Computed values

[ωB97M-V//ωB97X-D3(BJ)] the gas-phase dissociative ionization e⁻ + ClO2F → ClO2 + F⁺ + 2 e⁻ (remark: not checked against measurements): thermochemical threshold Eth(0 K) = 19.56 eV
[ωB97M-V//ωB97X-D3(BJ)] gas-phase ion-pair dissociation e⁻ + SbH₂Cl → SbHCl⁺ + H⁻ + e⁻ (remark: not checked against measurements): thermochemical threshold Eth(0 K) = 10.38 eV
[B2GP-PLYP-D3(BJ)//ωB97X-D3(BJ)] the gas-phase dissociative ionization e⁻ + HCOOMe → OCH3 + HCO⁺ + 2 e⁻, parent molecule: methyl formate (remark: this method's mean absolute error is over its lab check's limit): thermochemical threshold Eth(0 K) = 12.37 eV
[ωB97M-V//ωB97X-D3(BJ)] ionizing collision of an electron with a free GeCl(NH₂) molecule producing Ge(NH₂) + Cl⁺ + 2e (remark: not checked against measurements): thermochemical threshold Eth(0 K) = 17.18 eV
[r2SCAN-D4//ωB97X-D3(BJ)] the gas-phase dissociative ionization e⁻ + FeCp2 → FeCp⁺ + Cp + 2 e⁻ (remark: not checked against measurements): thermochemical threshold Eth(0 K) = 11.24 eV
[CCSD(T)//ωB97X-D3(BJ)] electron-capture-induced dissociation of vapor-phase Ag(CO) into CO and Ag⁻ (remark: not checked against measurements): thermochemical threshold Eth(0 K) = -1.26 eV
[ωB97M-V//ωB97X-D3(BJ)] the gas-phase ion-pair formation e⁻ + TeMe(SiH3) → TeMe⁻ + SiH3⁺ + e⁻ (remark: not checked against measurements): thermochemical threshold Eth(0 K) = 8.94 eV
[ωB97M-V//ωB97X-D3(BJ)] gas-phase dissociative electron attachment e⁻ + Hacac → CH3C(O)CHC(CH2)OH⁻ + H, parent molecule: acetylacetone (enol) (remark: not checked against measurements): thermochemical threshold Eth(0 K) = 1.83 eV
[ωB97M-V//ωB97X-D3(BJ)] SiH₃O⁻ + AlCl fragmentation channel in DEA to gaseous AlCl(OSiH₃) (remark: not checked against measurements): thermochemical threshold Eth(0 K) = 0.30 eV
[ωB97M-V//ωB97X-D3(BJ)] dissociative electron capture by gaseous GaOBr to give GaO⁻ and atomic bromine (remark: not checked against measurements): thermochemical threshold Eth(0 K) = 0.48 eV
[PBE0-D3(BJ)//ωB97X-D3(BJ)] dissociative electron capture by gaseous RuHCl₃ to give RuHCl₂⁻ and atomic chlorine (remark: not checked against measurements; a ground state's spin is unsure): thermochemical threshold Eth(0 K) = -0.01 eV
[ωB97M-V//ωB97X-D3(BJ)] the gas-phase dissociative electron attachment e⁻ + TeH(iPr) → TeH + iPr⁻ (remark: not checked against measurements): thermochemical threshold Eth(0 K) = 2.30 eV
[B2GP-PLYP-D3(BJ)//ωB97X-D3(BJ)] gas-phase dissociative electron attachment e⁻ + EtOH → CH3CHOH + H⁻, parent molecule: ethanol (remark: not checked against measurements): thermochemical threshold Eth(0 K) = 3.40 eV
[PBE0-D3(BJ)//ωB97X-D3(BJ)] gas-phase dissociative ionization e⁻ + EtCpH → C6H7 (SMILES [CH2]C1=CC=CC1) + CH3⁺ + 2 e⁻, parent molecule: 1-ethylcyclopentadiene: thermochemical threshold Eth(0 K) = 12.80 eV
[B2GP-PLYP-D3(BJ)//ωB97X-D3(BJ)] gas-phase DEA reaction SiOBr + e⁻ → SiBr + O⁻ (remark: not checked against measurements): thermochemical threshold Eth(0 K) = 4.23 eV
[ωB97M-V//ωB97X-D3(BJ)] gas-phase dissociative electron attachment e⁻ + RuCpMe → RuCp + CH3⁻ (remark: not checked against measurements): thermochemical threshold Eth(0 K) = 2.83 eV